DFT results

Cd$_{6}$S$_{5}$Se (P3m1)
functional: PBE+rVV10L
conduction-band effective mass: 0.10 m_e

Pb$_{4}$Ti$_{2}$Sb$_{2}$O$_{13}$ (Imm2), -0.75% isotropic strain within the (100) plane
functional: DFT-PBE
conduction-band effective mass: 0.31 m_e

GeTiO$_{4}$ (F$\bar{4}$3m)
functional: DFT-PBE
remark: doubtful
conduction-band effective mass: 3.52 m_e

TiGe$_{2}$O$_{6}$ (C2), uniaxially strained by -1.5% along [001]
functional: optB88-vdW
conduction-band effective mass: 1.34 m_e